{"compound": "Ta3Ga2N", "space_group": "P4132", "method": "PET-MAD-S 1.6 (machine-learned potential)", "bulk modulus [GPa]": 191}
{"compound": "La2PdAl6", "space_group": "P-3m1", "method": "DFT (PBEsol)", "bulk modulus [GPa]": 79}
{"compound": "ScPtNiGa", "space_group": "P-6m2", "method": "MACE-MPA-0 (machine-learned potential)", "bulk modulus [GPa]": 129}
{"compound": "SrPd2InSi", "space_group": "P4/nmm", "method": "PET-OMat-S (machine-learned potential)", "bulk modulus [GPa]": 80}
{"compound": "Ba2In2O5", "space_group": "C2/m", "method": "DFT (PBEsol)", "bulk modulus [GPa]": 78}
{"compound": "V3CoNi2", "space_group": "P4/mmm", "method": "DFT (PBEsol)", "bulk modulus [GPa]": 234}
{"compound": "ZrNbAlC", "space_group": "P-3m1", "method": "DFT (PBEsol)", "bulk modulus [GPa]": 155}
{"compound": "HfAu2Al", "space_group": "P63/mmc", "method": "MACE-MPA-0 (machine-learned potential)", "bulk modulus [GPa]": 143}
{"compound": "LaPd8In2", "space_group": "P-1", "method": "DFT (PBEsol)", "remark": "doubtful: it relaxed to a cell whose proportions differ from the given one's by over 8%", "bulk modulus [GPa]": 142}
{"compound": "Rb2K2BeAs2", "space_group": "R-3m", "method": "DFT (PBEsol)", "bulk modulus [GPa]": 16}
{"compound": "Ag5Cu", "space_group": "Cm", "method": "DFT (PBEsol)", "bulk modulus [GPa]": 123}
{"compound": "Hf4MnFe3", "space_group": "P4/mmm", "method": "PET-OMat-S (machine-learned potential)", "bulk modulus [GPa]": 166}